Calculated properties

ordered In0.4Ga0.6As in I-4m2, on the lattice of In2Ga3Sb5 / DFT (r2SCAN) / mean NN distance 2.717 angstrom / mean distance between the arsenic site and the 4 closest atoms 2.731 angstrom